gaseous RuHF, name: fluorohydridoruthenium
functional: binary-encounter-Bethe (BEB) theory on Hartree-Fock orbitals with an ωB97M-V threshold
remark: not checked against measurements; Hartree-Fock's electronic state may differ from DFT's; a ground state's spin is unsure
electron-impact ionization rate coefficient (Maxwellian electrons, kT = 2 eV): 1.2e-16 m³/s
electron-impact ionization rate coefficient (Maxwellian electrons, kT = 3 eV): 1e-15 m³/s
electron-impact ionization rate coefficient (Maxwellian electrons, kT = 5 eV): 7e-15 m³/s
electron-impact ionization rate coefficient (Maxwellian electrons, kT = 10 eV): 3.8e-14 m³/s

gaseous Ti(NEt2)2, name: bis(diethylamido)titanium
functional: binary-encounter-Bethe (BEB) theory on Hartree-Fock orbitals with an ωB97M-V threshold
remark: not checked against measurements; Hartree-Fock's electronic state may differ from DFT's
electron-impact ionization rate coefficient (Maxwellian electrons, kT = 2 eV): 1.6e-15 m³/s
electron-impact ionization rate coefficient (Maxwellian electrons, kT = 3 eV): 8.3e-15 m³/s
electron-impact ionization rate coefficient (Maxwellian electrons, kT = 5 eV): 4.4e-14 m³/s
electron-impact ionization rate coefficient (Maxwellian electrons, kT = 10 eV): 2.1e-13 m³/s

gaseous BO, name: boron monoxide
functional: binary-encounter-Bethe (BEB) theory on Hartree-Fock orbitals with an ωB97M-V threshold
remark: not checked against measurements
electron-impact ionization rate coefficient (Maxwellian electrons, kT = 2 eV): 2.2e-17 m³/s
electron-impact ionization rate coefficient (Maxwellian electrons, kT = 3 eV): 2.9e-16 m³/s
electron-impact ionization rate coefficient (Maxwellian electrons, kT = 5 eV): 2.6e-15 m³/s
electron-impact ionization rate coefficient (Maxwellian electrons, kT = 10 eV): 1.7e-14 m³/s

gaseous RhCl, name: rhodium monochloride
functional: binary-encounter-Bethe (BEB) theory on Hartree-Fock orbitals with an ωB97M-V threshold
remark: not checked against measurements; Hartree-Fock's electronic state may differ from DFT's
electron-impact ionization rate coefficient (Maxwellian electrons, kT = 2 eV): 4e-16 m³/s
electron-impact ionization rate coefficient (Maxwellian electrons, kT = 3 eV): 2.9e-15 m³/s
electron-impact ionization rate coefficient (Maxwellian electrons, kT = 5 eV): 1.6e-14 m³/s
electron-impact ionization rate coefficient (Maxwellian electrons, kT = 10 eV): 7.5e-14 m³/s

gaseous BiBr, name: bismuth monobromide
functional: binary-encounter-Bethe (BEB) theory on Hartree-Fock orbitals with an ωB97M-V threshold
remark: not checked against measurements
electron-impact ionization rate coefficient (Maxwellian electrons, kT = 2 eV): 8.8e-16 m³/s
electron-impact ionization rate coefficient (Maxwellian electrons, kT = 3 eV): 5.1e-15 m³/s
electron-impact ionization rate coefficient (Maxwellian electrons, kT = 5 eV): 2.4e-14 m³/s
electron-impact ionization rate coefficient (Maxwellian electrons, kT = 10 eV): 9.4e-14 m³/s

gaseous Ga(SiH3)3, name: tris(silyl)gallium
functional: binary-encounter-Bethe (BEB) theory on Hartree-Fock orbitals with an ωB97M-V threshold
remark: not checked against measurements
electron-impact ionization rate coefficient (Maxwellian electrons, kT = 2 eV): 7.2e-16 m³/s
electron-impact ionization rate coefficient (Maxwellian electrons, kT = 3 eV): 5.1e-15 m³/s
electron-impact ionization rate coefficient (Maxwellian electrons, kT = 5 eV): 3e-14 m³/s
electron-impact ionization rate coefficient (Maxwellian electrons, kT = 10 eV): 1.4e-13 m³/s

gaseous GeH2(NHMe2), name: (dimethylamine)dihydridogermanium
functional: binary-encounter-Bethe (BEB) theory on Hartree-Fock orbitals with an ωB97M-V threshold
remark: not checked against measurements
electron-impact ionization rate coefficient (Maxwellian electrons, kT = 2 eV): 1e-15 m³/s
electron-impact ionization rate coefficient (Maxwellian electrons, kT = 3 eV): 5.5e-15 m³/s
electron-impact ionization rate coefficient (Maxwellian electrons, kT = 5 eV): 2.6e-14 m³/s
electron-impact ionization rate coefficient (Maxwellian electrons, kT = 10 eV): 1.1e-13 m³/s

gaseous PtMe2, name: dimethylplatinum
functional: binary-encounter-Bethe (BEB) theory on Hartree-Fock orbitals with an ωB97M-V threshold
remark: not checked against measurements; Hartree-Fock's electronic state may differ from DFT's
electron-impact ionization rate coefficient (Maxwellian electrons, kT = 2 eV): 5.1e-16 m³/s
electron-impact ionization rate coefficient (Maxwellian electrons, kT = 3 eV): 3.5e-15 m³/s
electron-impact ionization rate coefficient (Maxwellian electrons, kT = 5 eV): 2e-14 m³/s
electron-impact ionization rate coefficient (Maxwellian electrons, kT = 10 eV): 9.6e-14 m³/s